DFT (PBEsol) gives Mo1 O9 Te1 W1 [P2/m] a mean distance from the Te site to its 6 nearest neighbours of 1.917 Å. DFT (PBE) gives Mg1 O8 Te2 Zn1 [P2] a mean distance from the Te site to its 6 nearest neighbours of 1.976 Å.